{"formula": "zinc-blende indium(III) phosphide", "case": "-1% [111] uniaxial strain", "xc": "Vashishta (force field)", "energy relative to the unstrained cell [meV/atom]": 0.745, "uniaxial stress, positive in tension [GPa]": -0.937}